An ordered monolayer of the amine C10H6F17N (R-NH2 → RNH2*, R = 1H,1H,2H,2H-perfluorodecyl) on clean Co(0001) (grafting density 2.72 molecules/nm², 1 per simulation cell) was studied in rev-vdW-DF2 (remark: this kind of calculation missed its lab check; such tilts were far too large), where its tail-group tilt (from surface normal) equals 48 °.
An ordered monolayer of the alkyne C12H5F17 (R-C≡CH → RCC* + ½ H2, R = 1H,1H,2H,2H-perfluorodecyl) on clean Pt(111) (grafting density 3 molecules/nm², 1 per simulation cell) was studied in rev-vdW-DF2 (remark: this kind of calculation missed its lab check; such tilts were far too large), where its tail-group tilt (from surface normal) equals 47 °.